Calculated properties

With BEEF-vdW, we obtain for HfZrNi2Au in Cmmm (+2% biaxial strain in the (001) plane) a volume of 16.9 Å³/atom.

With HSE, we obtain for ZnAl2SnO6 in R3, No. 146 (R3 order with 46% unlike pairs) a calculated band gap of 4.86 eV.

Calculations on CrTe2 in Pnnm, No. 58 (+1% biaxial strain in the (001) plane, other dimensions held) with MACE-MPA-0 (machine-learned potential) (remark: not the ground state) yield an energy relative to the unstrained cell of 2.202 meV/atom and a mean in-plane stress, positive in tension of 1.346 GPa.

Calculations on DyFe3B2 in P6/mmm, No. 191 with PBEsol+SOC (remark: doubtful) yield a density of states within about 0.2 eV of the Fermi level of 1.389 states/eV per atom.

Calculations on Ir4SiGe in Pmn21 with SevenNet-0 (machine-learned potential) (remark: doubtful: it relaxed to a cell whose proportions differ from the given one's by over 8%) yield a volume of 14.6 Å³/atom.

Calculations on Ag5Sn4 in I4/mmm with GGA-PBEsol yield a density of 9.161 g/cm³, a mean distance to the nearest neighbour of 2.974 Å, a lattice constant a of 9.401 Å, a lattice constant c of 4.161 Å and a mean distance from the Sn site to its 12 nearest neighbours of 3.091 Å.

Calculations on TaV3Pt4 in Pmm2, No. 25 with rSCAN (remark: doubtful: it includes the strain energy of another functional's geometry) yield an energy of formation of -0.50 eV/atom.

With r²SCAN, we obtain for Ruddlesden-Popper Ba2ZrO4 (+1.5% shear strain between [001] and [100]) (remark: doubtful) a hole mass (harmonic mean over directions) of 1.596 m_e.

Calculations on BeCd5Se6 in P3m1, No. 156 with B1WC yield a calculated band gap of 1.56 eV.

Calculations on Ga4Al3N2As5 in R3m, No. 160 with r²SCAN yield a density of 4.721 g/cm³, a mean distance to the nearest neighbour of 2.221 Å, a lattice constant a of 3.787 Å, a lattice constant c of 64.78 Å and a mean distance from the N site to its 4 nearest neighbours of 2.150 Å.

Calculations on MnPt2Cd in P4/mmm with PBEsol+DMFT yield a calculated band gap of 0.00 eV.

Calculations on Cd2Zr3O8 in C2/m (+0.5% biaxial strain in the (010) plane) with PET-MAD-S 1.6 (machine-learned potential) yield an energy relative to the unstrained cell of 0.445 meV/atom and a mean in-plane stress, positive in tension of 1.037 GPa.

With MACE-MPA-0 (machine-learned potential), we obtain for In2SnSe in Amm2 a transverse speed of sound in a polycrystal of 1.159 km/s and an elastic Debye temperature of 119.5 K.

With GAM, we obtain for C8H7BrO2 in P-1, No. 2 (at 6 GPa) (remark: doubtful) a hole mass (harmonic mean over directions) of 2.104 m_e.

With rVV10, we obtain for CO2 phase III (at 0.5 GPa) a calculated band gap of 6.28 eV.

Calculations on Ti4C2PSe in P-6m2, No. 187 with HSE yield an energy of formation of -1.19 eV/atom.